Crystal; Symmetry; Method; Result
V₂W₆Mo; P-3m1, trigonal; DFT (r2SCAN); "W–W nearest-neighbor distance 2.64 Å; nearest-neighbour bond length d(V–W) 2.65 Å; nearest-neighbour bond length d(W–Mo) 2.72 Å"
Rb₃BAs₂; C2/c, monoclinic; r2SCAN+rVV10; "n-type DOS effective mass 0.53 m_e; 300 K effective density of conduction-band states N_C 9.6e+18 cm⁻³; energy separation to the next conduction band 0.71 eV; hole effective mass 2.2 m_e; density-of-states mass m_d* for holes 2.8 m_e; N_V (300 K) 1.2e+20 cm⁻³"
Na₃In₃GeO₈; R-3m, rhombohedral; DFT (r2SCAN); "nearest-neighbour bond length d(Ge–O) 1.94 Å; nearest-neighbour bond length d(In–O) 2.16 Å; nearest-neighbour bond length d(Na–O) 2.40 Å"
Li3Cu4F12; Im-3; DFT (r2SCAN); density of states at the Fermi level 0.26 per eV per atom